Simulation summary

## CuMg4Pd5 (P4/mmm), Au at the Pd position (Au_Pd) (next to 4 Cu, 4 Mg and 6 Pd), 1 out of 20
PET-OMAD-S (machine-learned potential) results
substitutional energy: 0.22 eV

## V3W5 (Im-3m), Nb at the W position (Nb_W) (next to 6 V and 2 W), 1 out of 20
MS0 results
remark: doubtful: it includes the strain energy of another functional's geometry
substitutional energy: 0.32 eV

## La2O4Zn (P-1), Se at the O position (Se_O) (site 4 of 4), 1 out of 16
r²SCAN results
substitutional energy: 2.05 eV

## rock-salt SnTe (Fm-3m), Bi substituting for Te, 1 in 16
LDA results
remark: doubtful
substitutional energy: 0.84 eV